First-principles data

- Cs2PbSn2Te4 [C2/m]: PBEsol computed band gap 0.70 eV
- CaScSb [I4/mmm]: r²SCAN computed band gap 0.00 eV